formula; case; method; remark; result
clean TiN(100) surface; Cl atom (bonded to W) of intact adsorbed WCl5, coverage 0.86 per nm²; PBEsol ΔSCF on r2SCAN+rVV10 geometries; "not checked against measurements; a charge-transfer final state, so the main line may lie higher"; Cl 2p3/2 binding energy shift relative to Cl bonded to H in gas-phase HCl (work function of the adsorbate-free surface added) -6.74 eV
hydroxylated (111) surface of bixbyite-type In2O3 with a bridging OH coverage of 3.4 nm⁻²; Cl atom (bonded to 2 In of the surface) of reacted SiMe3Cl (split into C3H9Si (on O) and Cl (on In)), coverage 0.56 per nm²; HSE06 ΔSCF on r2SCAN+rVV10 geometries; "not checked against measurements; other products may be lower"; Cl 2p3/2 XPS chemical shift from Cl bound to Si in gas-phase chlorotrimethylsilane (TMSCl) -2.98 eV
bare hexagonal La2O3(0001); Cl atom (bonded to Si, and to La of the surface) of intact adsorbed SiMe3Cl, coverage 0.83 per nm²; r2SCAN ΔSCF on r2SCAN+rVV10 geometries; "not checked against measurements; at best metastable, as a reacted form is lower; a little less sure, as it converged slowly"; "Cl 2p3/2 XPS chemical shift from Cl bound to Si in gas-phase chlorotrimethylsilane (TMSCl) -0.54 eV; final-state (screening) part of the Cl 2p3/2 shift (relative to Cl bonded to Si in gaseous SiMe3Cl) -1.14 eV"
bare Cu(111); "Cl atom (bonded to P; one of 3 alike) of intact adsorbed POCl3, coverage 1.14 per nm²"; r2SCAN ΔSCF on r2SCAN+rVV10 geometries; "not checked against measurements; at best metastable, as a reacted form is lower"; "Cl 2p3/2 binding energy shift relative to Cl bonded to P in gas-phase POCl3 (work function of the adsorbate-free surface added) -1.87 eV; Cl 2p3/2 BE shift, initial-state part (adsorbate-free surface WF added, reference: Cl bonded to P in gas-phase POCl3) 1.10 eV; electronic relaxation part of the work-function-corrected chlorine 2p3/2 XPS shift vs. Cl attached to P in POCl3 vapour (Φ of the adsorbate-free surface added) -2.97 eV"
Ru(0001), with a quarter layer of O in hcp hollows (2×2); "Cl atom (bonded to Ge; one of 3 alike) of intact adsorbed GeCl4, coverage 0.99 per nm²"; PBEsol ΔSCF on r2SCAN+rVV10 geometries; "not checked against measurements; at best metastable, as a reacted form is lower"; Cl 2p3/2 binding energy shift relative to Cl bonded to Ge in gas-phase GeCl4 (work function of the adsorbate-free surface added) -2.06 eV
clean β-Ga2O3(010) surface; Cl atom (bonded to 2 Ga of the surface) of reacted SiHCl3 (split into Cl2HSi (on Ga and O) and Cl (on Ga)), coverage 0.73 per nm²; PBEsol ΔSCF on r2SCAN+rVV10 geometries; "not checked against measurements; the surface is metastable, as it has a lower form; other products may be lower"; Cl 2p3/2 core-electron binding energy shift (ΔCEBE) relative to Cl bound to Si in an isolated SiHCl3 molecule -1.14 eV
0.5 ML O(3-fold hollow)/W(110)-(2×1); "Cl atom (in Cl3Hf; bonded to Hf, and to W of the surface) of reacted HfCl4 (split into Cl3Hf (on O and W) and Cl (on W)), coverage 0.88 per nm²"; RPBE ΔSCF on r2SCAN+rVV10 geometries; "not checked against measurements; other products may be lower"; Cl 2p3/2 binding energy shift relative to Cl bonded to Hf in gas-phase HfCl4 (work function of the adsorbate-free surface added) -2.10 eV
Ir(111), with a quarter layer of O in fcc hollows (2×2); "Cl atom (bonded to In, and to Ir of the surface; one of 2 alike) of intact adsorbed InCl3, coverage 0.98 per nm²"; PBEsol ΔSCF on r2SCAN+rVV10 geometries; "not checked against measurements; partly dissociated, with a bond stretched by over 18%"; Cl 2p3/2 binding energy shift relative to Cl bonded to In in gas-phase InCl3 (work function of the adsorbate-free surface added) -2.63 eV
clean GaAs(110) surface; Cl atom (bonded to Ga of the surface) of reacted SiHCl3 (split into Cl2HSi (on As) and Cl (on Ga)), coverage 0.74 per nm²; r2SCAN ΔSCF on r2SCAN+rVV10 geometries; "not checked against measurements; other products may be lower"; "Cl 2p3/2 core-electron binding energy shift (ΔCEBE) relative to Cl bound to Si in an isolated SiHCl3 molecule -3.74 eV; ΔBE_initial(Cl 2p3/2) vs. Cl bonded to Si in SiHCl3(g) -1.48 eV; final-state contribution to the Cl 2p3/2 core-level shift relative to Cl bonded to Si in gas-phase SiHCl3 -2.26 eV"
amorphous Al2O3 with 7.2 F atoms/nm²; Cl atom (bonded to Cl, and to Al of the surface) of intact adsorbed Cl2, coverage 0.90 per nm²; PBEsol ΔSCF on r2SCAN+rVV10 geometries; "not checked against measurements; one small patch, and a learned potential made the glass; the surface is metastable, as it has a lower form; less sure, as electrons probably drifted into a level that the hole pulls down"; Cl 2p3/2 core-level shift with respect to Cl bound to another Cl in gaseous Cl2 -0.22 eV
α-cristobalite SiO2(101) with 4.9 Q³ silanols/nm²; "Cl atom (in Cl2Hf; bonded to Hf; accepting an H bond from O; one of 2 alike) of the adsorbed product of the step O-HfCl3* + H → O-HfCl2* + HCl (earlier: HfCl4 binds at O-H and loses Cl as HCl), coverage 0.61 per nm²"; PBEsol ΔSCF on r2SCAN+rVV10 geometries; "not checked against measurements; the product may have lower forms"; Cl 2p3/2 core-electron binding energy shift (ΔCEBE) relative to Cl bound to Hf in an isolated HfCl4 molecule -1.74 eV
clean β-Si3N4(10-10) surface; "Cl atom (bonded to Hf; one of 2 alike) of intact adsorbed HfCl4, coverage 0.76 per nm²"; r2SCAN ΔSCF on r2SCAN+rVV10 geometries; "not checked against measurements; partly dissociated, with a bond stretched by over 18%; at best metastable, as a reacted form is lower"; "Cl 2p3/2 core-electron binding energy shift (ΔCEBE) relative to Cl bound to Hf in an isolated HfCl4 molecule -1.04 eV; ΔBE_initial(Cl 2p3/2) vs. Cl bonded to Hf in HfCl4(g) 0.29 eV; final-state contribution to the Cl 2p3/2 core-level shift relative to Cl bonded to Hf in gas-phase HfCl4 -1.33 eV"
amorphous HfO2 with 6.7 OH groups/nm²; "Cl atom (in Cl4Ta; bonded to Ta, and to Hf of the surface) of the adsorbed product of the step O-H* + TaCl5 → O-TaCl4* + HCl, coverage 0.84 per nm²"; PBEsol ΔSCF on r2SCAN+rVV10 geometries; "not checked against measurements; one small patch, and a learned potential made the glass; the product may have lower forms"; Cl 2p3/2 core-level shift vs. the mean of the 5 Cl atoms bonded to Ta in gas-phase TaCl5 -2.64 eV
Mo(110), with half a layer of O in threefold hollows (2×1); "Cl atom (in Cl4Ta; bonded to Ta, and to 2 Mo of the surface) of reacted TaCl5 (split into Cl4Ta (on Mo and O) and Cl (on Mo)), coverage 0.89 per nm²"; r2SCAN ΔSCF on r2SCAN+rVV10 geometries; "not checked against measurements; other products may be lower"; "ΔE_B(Cl 2p3/2) + Φ(adsorbate-free surface), relative to the average over 5 Cl bonded to Ta in gaseous TaCl5 -1.92 eV; initial-state part of the Cl 2p3/2 shift (relative to Cl bonded to Ta in gaseous TaCl5, a mean over 5 such atoms, after adding the adsorbate-free surface's work function) 0.49 eV; final-state (screening) part of the Cl 2p3/2 shift (relative to Cl bonded to Ta in gaseous TaCl5, a mean over 5 such atoms, after adding the adsorbate-free surface's work function) -2.41 eV"
F-terminated Si(111) (one F per top-layer Si atom); Cl atom (bonded to Si of the surface) of reacted ZrCl4 (split into Cl3FZr (with F from the slab, on F) and Cl (on Si)), coverage 0.87 per nm²; r2SCAN ΔSCF on r2SCAN+rVV10 geometries; "not checked against measurements; an idealized termination; other products may be lower"; "Cl 2p3/2 core-electron binding energy shift (ΔCEBE) relative to Cl bound to Zr in an isolated ZrCl4 molecule -0.59 eV; ΔBE_initial(Cl 2p3/2) vs. Cl bonded to Zr in ZrCl4(g) 1.11 eV; final-state contribution to the Cl 2p3/2 core-level shift relative to Cl bonded to Zr in gas-phase ZrCl4 -1.70 eV"
clean c-TaN(100) with a distorted structure; Cl atom (bonded to Mo) of intact adsorbed MoOCl4, coverage 0.65 per nm²; r2SCAN ΔSCF on r2SCAN+rVV10 geometries; "not checked against measurements; the thin slab distorts; the surface is metastable, as it has a lower form; partly dissociated, with a bond stretched by over 18%; the slab is probably too thin, so it may be 0.4 eV off; at best metastable, as a reacted form is lower"; "Cl 2p3/2 binding energy shift relative to Cl bonded to Mo in gas-phase MoOCl4 (work function of the adsorbate-free surface added) -5.42 eV; Cl 2p3/2 BE shift, initial-state part (adsorbate-free surface WF added, reference: Cl bonded to Mo in gas-phase MoOCl4) -3.84 eV; electronic relaxation part of the work-function-corrected chlorine 2p3/2 XPS shift vs. Cl attached to Mo in MoOCl4 vapour (Φ of the adsorbate-free surface added) -1.58 eV"